Computed values

| formula | space group | case | theory | remark | result |
|---|---|---|---|---|---|
| RuAl (110) surface, bare before adsorption, with 23.9 × 10¹⁴ O atoms/cm² adsorbed | - | reaction H2O(g) → O(surface) + H2(g), 1.00 nm² slab cell | r2SCAN+rVV10 | this method missed its lab check; a rebuilt layer, which a real surface needn't reach; r2SCAN+rVV10's magnetism here may be an artefact | integral reaction energy at this coverage, averaged from zero coverage -1.44 eV |
| bare Ru(0001) surface | - | Cr atom (in C4CrO4; bonded to 4 C, and to 3 Ru of the surface) of reacted Cr(CO)6 (split into C4CrO4 (on Ru) and 2 × CO (on Ru)), 0.99 nm⁻² coverage | r2SCAN ΔSCF on r2SCAN+rVV10 geometries | not checked against measurements; other products may be lower; less sure for a transition metal in a compound | ΔEB(Cr 2p3/2) relative to Cr bound to 6 C in Cr(CO)₆(g), with the adsorbate-free work function φ added to the Fermi-referenced EB -2.95 eV; initial-state (IS) shift of the Cr 2p3/2 core-electron binding energy from that of Cr attached to 6 C in gaseous Cr(CO)₆, corrected by adding the adsorbate-free surface's work function -0.13 eV; screening contribution to the Cr 2p3/2 binding energy shift with respect to Cr bound to 6 C in gaseous Cr(CO)₆, with the work function of the adsorbate-free surface added -2.82 eV |
| low quartz (silica) | - | Te incorporated on the O sublattice, overall spin moment 1 μB when the defect charge is +1, 0 μB when it is 0 | HSE06 + one-dimensional multiphonon theory | other routes probably dominate; such values missed their lab check badly, and real capture can be far faster | hole capture cross section by direct multiphonon emission at 300 K for the defect in charge state 0 6e-23 cm²; hole capture cross section by direct multiphonon emission at 150 K for the defect in charge state 0 2.6e-23 cm²; hole capture cross section by direct multiphonon emission at 450 K for the defect in charge state 0 2.2e-22 cm²; direct multiphonon rate coefficient for hole capture at T = 300 K into the defect with initial charge q = 0 3.4e-16 cm³/s; Ea(σp) near 300 K, q = 0 before capture 0.06 eV |
| pristine Cu(111) | - | bis(cyclopentadienyl)ruthenium adsorbed on a full inhibitor layer of acetic acid (bound by AcOH → C2H3O2* + ½ H2; 6.7 per nm²), less one molecule per cell,, in-plane cell area 1.48 nm² | rev-vdW-DF2//r2SCAN+rVV10 | not checked against measurements | molecular adsorption energy (negative if bound) -0.50 eV |
| gaseous Rh(MeCp)(CO)⁻ | - | doublet, anion of: carbonyl(methylcyclopentadienyl)rhodium | ωB97X-D3(BJ) | - | vibrational zero-point energy 3.205 eV |
| pseudomorphic Os on Ta(100) | - | 3 monolayers | r2SCAN+rVV10 | - | work function (WF) 4.34 eV; shortest interfacial bond length to substrate Ta 2.73 Å; net atomic charge from Bader analysis, per first-layer atom -0.81 e; unsigned Hirshfeld spin moment per atom in the outermost layer 0.19 Bohr magnetons; Ed − EF of the surface layer -1.81 eV |
| cubic rhodium | Fm3̄m | Al_Rh at the unstable stacking fault along the 1/6[112̄] slip path on (111) | PBEsol on r2SCAN geometries | not checked against measurements | E_seg at the site nearest the fault plane, negative for binding -0.083 eV; minimum segregation energy among sites near the fault, negative if attractive -0.062 eV |
| gas-phase reaction Zr(nBu)Cl3 → ZrHCl3 + C4H8 | - | C4H8: 1-butene | ωB97M(2)//PBE0-D3(BJ) | not checked against measurements | enthalpy change of the reaction at 298 K 138.5 kJ/mol |
| Ir(111), with a quarter layer of O in fcc hollows (2×2) | - | F atom (bonded to Ir of the surface; one of 3 alike) of reacted ClF3 (split into Cl (on Ir) and 3 × F (on Ir)), coverage 0.98 per nm² | r2SCAN ΔSCF on r2SCAN+rVV10 geometries | not checked against measurements; other products may be lower | ΔEB(F 1s) vs. the mean for inequivalent Cl-bound F in ClF₃(g) after adding the work function Φ of the adsorbate-free surface -5.63 eV; initial-state part of the F 1s shift (relative to F bonded to Cl in gaseous ClF3, the mean over its unlike such atoms, after adding the adsorbate-free surface's work function) -2.27 eV; final-state (screening) part of the F 1s shift (relative to F bonded to Cl in gaseous ClF3, the mean over its unlike such atoms, after adding the adsorbate-free surface's work function) -3.36 eV |
| hexafluoroacetylacetone (enol) adsorbed on bare rutile TiO2(110) | - | coverage 0.87 per nm², reacted: split into C5HO2F6 (on Ti) and H (on O), 1 O-H bond opened | RPBE-D3//r2SCAN+rVV10 | not checked against measurements; depends on the slab's thickness; other products may be lower | reactive adsorption energy from the gas (negative if exothermic) -1.52 eV |
| oxygen vacancy, low-density amorphous InGaZnO₄, 5.53 g/cc | - | mean over samples | DD-PBE0 + transition-state theory with r2SCAN prefactors | a learned potential made the glass; not checked against measurements | base-10 logarithm of the defect diffusivity in cm²/s at 100 °C in the +2 charge state -20.7; base-10 logarithm of the defect diffusivity in cm²/s at 200 °C in the +2 charge state -16.7; base-10 logarithm of the defect diffusivity in cm²/s at 300 °C in the +2 charge state -14.1; base-10 logarithm of the defect diffusivity in cm²/s at 400 °C in the +2 charge state -12.2 |
| aqueous equilibrium [Zn(H2O)6]²⁺ + C2H4O7P2⁴⁻ ⇌ [Zn(C2H4O7P2)(H2O)4]²⁻ + 2 H2O | - | ligand, in any protonation state: 1-hydroxyethane-1,1-diphosphonate | PBE0-D3(BJ)/SMD//B3LYP-D4 with 12 explicit outer waters | the same calculation in ωB97M-V/SMD missed its lab check; the method's mean absolute error on like measurements is 2.2 log units | common logarithm of the equilibrium binding constant at 25 °C 16.9 |
| first transition state in the aqueous cleavage of the Sn-N bond of Sn(OH)3-NHSn(OH)3 (a cluster model of the oxidised surface of a nitride of Sn) by H2O2 (keeping its O-O bond) | - | 3 further explicit waters, etchant at 1 mol/L, a path on which the metal first binds the new group; at this point: Sn-O forms, Sn-O breaks and H transfer | ωB97M-V/SMD//B3LYP-D4 | - | Wiberg bond index of the Sn–N bond to the leaving group 0.54; intrinsic atomic orbital (IAO) charge on the Sn center 1.91 e; leaving N atom charge (IAO) -0.95 e; Sn-O Wiberg bond order (forming bond) 0.15 |
| the gas-phase dissociative ionization e⁻ + B(O)H → BO + H⁺ + 2 e⁻ | - | - | CCSD(T)//ωB97X-D3(BJ) | not checked against measurements | thermochemical threshold at 0 K 18.34 eV |
| 4H-silicon carbide | - | Co interstitial, most stable geometry for each charge state | DD-r2SCAN | not checked against measurements | transition level (+/-) above Ev 2.15 eV; dε(+1/-1)/dP, referenced to the VBM -1 meV/GPa; d(EC − ET)/dp, +1/-1 level 4 meV/GPa |
| amorphous indium gallium zinc oxide with an atomic ratio of In:Ga:Zn = 1:4:1 | - | O atom (neighbours Ga at 1.95 Å (which has 5 O), Ga at 1.99 Å (5 O), Ga at 2.01 Å (5 O), Ga at 2.08 Å (6 O)), pristine, quenched model 2 | DFT-r2SCAN | not checked against measurements; a learned potential made the glass | initial-state ΔBE(O 1s) vs. the O mean in the defect-free film 0.41 eV |
| OH-terminated amorphous Ta₂O₅ (4.7 OH nm⁻²) | - | H2 adsorbed on a full inhibitor layer of acetic acid (bound by AcOH + OH* → C2H3O2* + H2O; 3.9 per nm²), in-plane cell area 1.27 nm² | r2SCAN+rVV10 | one patch of a glass that a learned potential made; the reference surface relaxed to a lower form; the slab has a lower form | change in the cell's dipole moment on adsorption (positive if its positive end points outward) 0.01 e Å; zero-point correction to the adsorption energy, ΔE_ZPE 0.05 eV; harmonic entropy change of adsorption, ΔS_ads(250 °C, 1 bar) -74 J/(mol K) |
| the aqueous reaction HCl + GeF(OH)2(OSiH3) → SiH3(OH) + GeFCl(OH)2 | - | undissociated molecules at 1 mol/L in pure water, no explicit solvent | DLPNO-CCSD(T)/CBS//B3LYP-D4 plus ωB97M-V/SMD solvation | checked against only a few measurements | reaction free energy at 25 °C -21.5 kJ/mol |
| B_Ta substitutional defect in amorphous Ta₂N | - | site-averaged | RPBE on r2SCAN geometries | not checked against measurements; a learned potential made the glass | substitutional formation energy referenced to bulk B and bulk Ta 1.07 eV |
| pristine Mo(110) | - | MoOCl4 adsorbed on a full inhibitor layer of (dimethylamino)trimethylsilane (bound by SiMe3(NMe2) → SiC5H14N* + ½ H2; 2.0 per nm²), less one molecule per cell,, in-plane cell area 1.54 nm² | transition-state theory on optB88-vdW//r2SCAN+rVV10 | not checked against measurements; with estimated vibrations | Arrhenius activation energy for molecular desorption (400 °C) 6.42 eV; log10 of the rate constant for non-dissociative desorption in s⁻¹ at 250 °C -44.3; log10 of the rate constant for non-dissociative desorption in s⁻¹ at 400 °C -30.5; log10 of the rate constant for non-dissociative desorption in s⁻¹ at 550 °C -21.8 |
| a shorted capacitor of wurtzite AlN (0001) between RuO2-ended SrRuO3(001) electrodes | - | 8 cation planes thick, cubic perovskite SrRuO3 strained to fit the film, single domain, at the interface that the polarization points toward | r2SCAN+rVV10 | not checked against measurements; an electrode reconstructed; an interface reacted | areal density of Al(film)–Ru(electrode) contacts 18.7 per nm²; shortest Al(film)–Ru(electrode) distance 2.49 Å; mean contact distance between the film's aluminum and the electrode's ruthenium atoms 2.80 Å |
| single interstitial Na atom in a-Nb₂O₅ | - | defect charge +1, ensemble average over cells | DFT-r2SCAN | not checked against measurements; a learned potential made the glass | effective migration barrier over 10 Å, measured from the lowest site 1.39 eV |
| cubic cuprous oxide | Pn3̄m | N incorporated on the O sublattice, most stable geometry for each charge state | DFT-r2SCAN | not checked against measurements | defect relaxation volume for q = 0 -1.4 Å3 |
| t-phase (P42/nmc) Hf₀.₅Zr₀.₅O₂ with P dopants on 12.5% and compensating vacancies on 3.12% of the cation sublattice | - | relaxed lattice parameters and positions (zero stress), one Zr₁₄Hf₁₃P₄O₆₄ SQS, no configurational averaging | DFT-PBEsol | not checked against measurements; the tetragonal cell is distorted, and is tetragonal only on average | shortest pseudocubic lattice parameter 5.024 Å; length of the middle pseudocubic axis 5.030 Å; largest pseudocubic lattice parameter 5.266 Å |